| crystal | symmetry | system | functional | result |
|---|---|---|---|---|
| VTi2O6 | Pnnm | - | PBEsol+DMFT | max. long-lived d moment (PM state) 0.964 Bohr magnetons; maximum equal-time d-shell moment 1.550 Bohr magnetons |
| Mn3Ni2O8 | C2/m | - | PBEsol+DMFT | max. long-lived d moment (PM state) 2.940 Bohr magnetons; maximum equal-time d-shell moment 3.132 Bohr magnetons |
| GaCrInF6 | C2 | - | PBEsol+DMFT | max. long-lived d moment (PM state) 3.941 Bohr magnetons; maximum equal-time d-shell moment 3.965 Bohr magnetons |
| Co8Fe4Si3Ge | P4/mmm | - | PBEsol+DMFT | max. long-lived d moment (PM state) 2.602 Bohr magnetons; maximum equal-time d-shell moment 2.800 Bohr magnetons |
| wolframite-type MoFeO4 | - | (110) facet, film 3.6 angstroms in thickness | PBEsol+DMFT | max. long-lived d moment (PM state) 3.804 Bohr magnetons; maximum equal-time d-shell moment 3.844 Bohr magnetons |
| NiBa2P | R3m | - | PBEsol+DMFT | max. long-lived d moment (PM state) 0.066 Bohr magnetons; maximum equal-time d-shell moment 0.909 Bohr magnetons |
| NiCoFe | P4/mmm | (110) facet, film 3.5 angstroms in thickness | PBEsol+DMFT | max. long-lived d moment (PM state) 2.697 Bohr magnetons; maximum equal-time d-shell moment 2.857 Bohr magnetons |
| Cu2CaO3 | Pmmn | (100) facet, film 8.1 angstroms in thickness | PBEsol+DMFT | max. long-lived d moment (PM state) 0.005 Bohr magnetons; maximum equal-time d-shell moment 0.875 Bohr magnetons |
| NiIrScMg | F-43m | (110) facet, film 4.4 angstroms in thickness | PBEsol+DMFT | max. long-lived d moment (PM state) 0.095 Bohr magnetons; maximum equal-time d-shell moment 0.953 Bohr magnetons; quasiparticle mass enhancement factor m*/m_b 1.178 |
| MnNi4Ge | C2/m | (100) surface, 3.7 Å film | PBEsol+DMFT | max. long-lived d moment (PM state) 3.479 Bohr magnetons; maximum equal-time d-shell moment 3.639 Bohr magnetons |
| Al8Fe4Zr | C2/m | - | PBEsol+DMFT | max. long-lived d moment (PM state) 0.950 Bohr magnetons; maximum equal-time d-shell moment 1.894 Bohr magnetons |
| Pd2NiAu | P4/mmm | Ag substituting for Au, 12.5% Ag | PBEsol+DMFT | max. long-lived d moment (PM state) 0.858 Bohr magnetons; maximum equal-time d-shell moment 1.064 Bohr magnetons |